DFT results

Task: estimate the r2SCAN+SOC result for TaNi<sub>7</sub> in No. 187.
Answer: D(E) averaged from about 0.4 eV below to about 0.4 eV above E<sub>F</sub> 1.403 states/eV per atom

Task: estimate the r2SCAN+rVV10 result for a P atom occupying an O lattice site (next to 1 Ga) in Ca<sub>2</sub>MnGaO<sub>5</sub> in No. 8 (1 in every 20 substituted).
Answer: D(E) averaged from about 0.4 eV below to about 0.4 eV above E<sub>F</sub> 0.073 states/eV per atom, spin polarisation near the Fermi level 97.91 %, total spin magnetic moment of the cell 15 Bohr magnetons and largest on-site spin moment 3.523 Bohr magnetons

Task: estimate the DFT (r2SCAN) result for Sr2MnReSi2 in P-4m2.
Answer: D(E) averaged from about 0.4 eV below to about 0.4 eV above E<sub>F</sub> 0.611 states/eV per atom, spin polarisation near the Fermi level -4.05 %, modulus of rigidity (Hill average) 23.61 GPa, Hill Young's modulus E<sub>H</sub> 54.64 GPa, largest on-site spin moment 3.302 Bohr magnetons and ν (Hill average) 0.157

Task: estimate the hybrid DFT (HSE06) result for the (11-20) surface of Sc2TeSe in P63/mmc (7.8 Å film).
Answer: D(E) averaged from about 0.4 eV below to about 0.4 eV above E<sub>F</sub> 0.536 states/eV per atom

Q: What does DFT (r2SCAN) give for a Cd atom occupying an Ag lattice site in W<sub>4</sub>Ag in No. 87 (1 in every 5 substituted)?
A: The D(E) averaged from about 0.4 eV below to about 0.4 eV above E<sub>F</sub> is 0.717 states/eV per atom.

Task: estimate the DFT (LDA) result for Ag<sub>2</sub>AuSn<sub>4</sub> in No. 12.
Answer: D(E) averaged from about 0.4 eV below to about 0.4 eV above E<sub>F</sub> 0.409 states/eV per atom

Task: estimate the DFT (r2SCAN) result for a neutral H interstitial in Ba2CuZnO4 in P4/mmm (32-atom cell).
Answer: D(E) averaged from about 0.4 eV below to about 0.4 eV above E<sub>F</sub> 0.133 states/eV per atom

Task: estimate the DFT (r2SCAN) result for a Ca atom occupying a Sn lattice site (site 1 of 2) in FeSn<sub>2</sub> in No. 69 (1 in every 24 substituted).
Answer: D(E) averaged from about 0.4 eV below to about 0.4 eV above E<sub>F</sub> 0.448 states/eV per atom, spin polarisation near the Fermi level 0.50 %, total spin magnetic moment of the cell 0.594 Bohr magnetons and largest on-site spin moment 2.625 Bohr magnetons

Q: What does DFT (r2SCAN) give for neutral antisite Pt on the Au sublattice in Sr<sub>2</sub>Pt<sub>3</sub>AuSi<sub>4</sub> in No. 115 (40-site supercell)?
A: The D(E) averaged from about 0.4 eV below to about 0.4 eV above E<sub>F</sub> is 0.404 states/eV per atom.

Task: estimate the r2SCAN+rVV10+SOC result for an In atom occupying a Ga lattice site (2-fold site) in ScNiGa<sub>4</sub> in No. 11 (1 in every 16 substituted).
Answer: D(E) averaged from about 0.4 eV below to about 0.4 eV above E<sub>F</sub> 0.283 states/eV per atom

Task: estimate the optB88-vdW result for Pt3Al in P4/mbm.
Answer: D(E) averaged from about 0.4 eV below to about 0.4 eV above E<sub>F</sub> 0.539 states/eV per atom

Task: estimate the DFT (PBEsol) result for a Pb atom occupying a Mo lattice site (6-fold site) in ordered W<sub>0.5</sub>Mo<sub>4.5</sub>Ge<sub>3</sub> in No. 5 (1 in every 18 substituted).
Answer: D(E) averaged from about 0.4 eV below to about 0.4 eV above E<sub>F</sub> 0.753 states/eV per atom